First-principles data

PET-OMat-S (machine-learned potential) predicts that SnGeSi6 (C2) (C2 ordering) has a formation energy of 0.06 eV/atom.

HSE06 gives BaSrCaRuO6 (F-43m) (remark: not the ground state) a formation energy of -2.12 eV/atom.

PBEsol gives AlGa2PSe3 (Cm) (at the lattice parameters of Ga2AlAsSe3) a theoretical band gap of 0.40 eV.

TM gives CuNi2Rh3 (P3m1) (remark: doubtful: it includes the strain energy of another functional's geometry) a formation energy of 0.10 eV/atom.